DFT results

| Crystal | Space group | Case | Method | Remark | Result |
|---|---|---|---|---|---|
| AlN (10-11) | P6_3mc | wurtzite structure, 18.9 Å slab, relaxed in the 1×1 cell, cut between atomic planes 0.39 Å apart, with Al outermost on both sides | r2SCAN | may depend on the slab's thickness; on a k-mesh that may miss the band edges | calculated band gap E_g of the slab (surface states included) 0.00 eV |
| Si0.5Ge0.5(100)-(2×1), with one H on each dimer atom | - | recoil ejection of GeH from the surface, kick along the outward normal to the group GeH as a whole, which has 3 Ge-Si bonds to the surface and whose Ge lies 1.49 Å below the highest atom, 1.22 nm² cell at 0 K | r2SCAN | on a coarse k-mesh that may miss the band edges | calculated band-gap energy of the slab before the impulse is applied 1.71 eV |
| clean amorphous HfO2 after replacing O with 2 F at 2.5 nm⁻² | - | recoil ejection of HfF from the surface, outward-normal kick to the whole HfF group incl. shared ligands, 3 Hf-O, 3 Hf-F and 1 F-Hf bonds to the surface, Hf 2.83 Å below the highest atom, 1.19 nm² cell, 0 K | r2SCAN | a learned potential made the glass; on a coarse k-mesh that may miss the band edges | calculated band-gap energy of the slab before the impulse is applied 4.36 eV |